First-principles data

When WRhIr (P21/m) is calculated with r2SCAN meta-GGA, the bulk elastic modulus is 340 GPa. We ran r²SCAN+rVV10 on tetragonal AgInBr4 (P-42c, tetragonal) and found that its bulk elastic modulus is 12 GPa.